In6P3SbAs2 (C2/m); GGA-PBEsol (remark: doubtful: the cell and its end members may not have kept one structure); In2PSb–In2PAs mixing energy (C2/m endmembers as reference) 6.909 meV atom⁻¹
Sc2SbS (P-6m2); PET-MAD-S 1.6 (machine-learned potential); B_0 79 GPa
Hf2MnNi (Immm); MACE-MPA-0 (machine-learned potential); cell volume per atom 15.9 Å³/atom
Li4TeSeS4 (C2/m); HSE; formation energy -0.71 eV/atom
ZrPd3 (Pm-3m), on the lattice of TiPd3; r²SCAN; bulk resistivity at room temperature 10.2 micro-ohm cm
Pb3MgSe4 (R-3m); GFN1-xTB (tight binding); cell volume per atom 24.5 Å³/atom
Ru (Cmcm); r²SCAN+SOC; mean density of states in a window of roughly ±0.4 eV centred on E_F 0.790 states/eV per atom
AgCuGa2Te3S (Cm), +3% biaxial strain in the (001) plane, other dimensions held; r²SCAN; frequency of the lowest Γ-point optical mode (negative values denote imaginary frequencies) 48.43 1/cm
Ca5Se4Te (I4/m); HSE; computed bandgap energy 2.82 eV
ZnSiN2 (R-3m), at 8 GPa; PET-OMat-S+D3(BJ) (machine-learned potential); isotropic average of the lattice thermal conductivity tensor at room temperature 16.99 W/mK; phonon thermal conductivity κ_ph in the plane normal to c at room temperature 20.28 W/mK; lattice contribution to the c-axis thermal conductivity at room temperature 10.41 W/mK; directionally averaged lattice thermal conductivity at room temperature without isotope scattering 17.63 W/mK
AgInSn (I4mm); GGA-PBEsol; ρ × λ parallel to the c axis 9.385 10⁻¹⁶ Ω m²; ν (Hill average) 0.452; v_L (polycrystal) 2.913 km s⁻¹; polycrystalline transverse sound velocity 0.865 km s⁻¹; Debye temperature from elastic constants 104.4 K
Mg3Zr2 (R-3m); GGA-PBEsol; cell volume per atom 22.6 Å³/atom